Within PET-OMat-S (machine-learned potential), C4VMo7 (P3m1, #156) is found to have a volume of 12.4 Å³/atom. Within PET-MAD-S 1.6 (machine-learned potential), Ac4N2TeSeI2 (Cm, #8) is found to have a shear modulus (Hill average) of 15.40 GPa, a Young's modulus (Hill average) of 39.92 GPa, a highest zone-centre vibration of the computed cell of 460.5 cm⁻¹, an energy of mixing from Ac2NSeI and Ac2NTeI in the C2/m structure of 8.034 meV/atom, a Poisson's ratio (Hill average) of 0.296 and a longitudinal speed of sound in a polycrystal of 2.747 km/s. CsCl-type MnZn (on the lattice of MnAl) was studied in HISS (remark: without LO-TO splitting), where its highest zone-center phonon equals 215 cm-1. Within r2SCAN, LaZnAl (Imm2, #44) (+1% biaxial strain in the (001) plane) is found to have a longest distance from Zn to its first shell of neighbours of 2.957 Å and a strain normal to the (001) plane of -0.889 %. Within PBEsol+DMFT, MgHfRuPt (F-43m, #216) is found to have a largest lasting moment of a d shell in the paramagnet of 0.022 μB, a largest instantaneous moment of a d shell of 1.377 μB and a mass enhancement of the quasiparticles of 1.041. Within PBEsol, Ge2C3 (Imma, #74) is found to have a formation energy of 0.83 eV/atom. Within r²SCAN+D4, Mg3ZnSTe3 (R3m) is found to have a hole mass (harmonic mean over directions) of 0.393 m_e. MgYScHfO6 (R3, #146) was studied in PBEsol, where its bulk modulus equals 152 GPa. Within PBEsol, CoGa2Se4 (I-42m, #121) (on the lattice of MnGa2Se4) is found to have a magnetic moment of 0.00 μB/atom. Within LDA, Mg2PtAg (P4/mmm, #123) (remark: doubtful: it includes the strain energy of another functional's geometry) is found to have a formation energy of -0.54 eV/atom. Within SCAN, CsNa2Bi (Fm-3m, #225) (on the lattice of CsNa2Sb) is found to have a computed band gap of 0.61 eV. Within PBEsol, CdLaYAl (F-43m, #216) (on the lattice of MgLaYAl) is found to have a density of states within about 0.2 eV of the Fermi level of 0.878 states/eV per atom and a mean Fermi velocity of 2.738 10⁵ m/s. MgTaRh2 (Fm-3m, #225) was studied in r2SCAN, where its density equals 11.20 g/cm³, its mean distance to the nearest neighbour equals 2.705 Å, its lattice constant a equals 6.246 Å and its mean distance from the Rh site to its 8 nearest neighbours equals 2.705 Å. RhIrCu6 (P4/mmm, #123) was studied in PBEsol, where its lowest optical phonon at the zone centre (negative if imaginary) equals 104.8 cm⁻¹, its resistivity from phonons at 300 K (in the basal plane) equals 11.07 μΩ cm, its resistivity from phonons at 300 K (along c) equals 11.49 μΩ cm, its electron-phonon coupling constant λ equals 0.219 and its electrons' mean free path at 300 K equals 8.677 nm. Within HSEsol, Ca4Rh2NiPdZn2 (Cm, #8) is found to have a density of states within about 0.4 eV of the Fermi level of 0.318 states/eV per atom. TaV2 (Cmcm, #63) was studied in PBEsol (remark: without LO-TO splitting), where its highest zone-center phonon equals 255 cm-1.